Compound  Symmetry  Theory  Bulk modulus [GPa]
Ca4P2O  I4/mmm, tetragonal  r2SCAN meta-GGA  67